Computed values

1. orthorhombic Sc₃RhCu (Cmcm, #63): r²SCAN reflectivity (450 nm) 32 %, reflectivity (550 nm) 42 %, reflectivity (633 nm) 51 %, reflectivity (650 nm) 53 %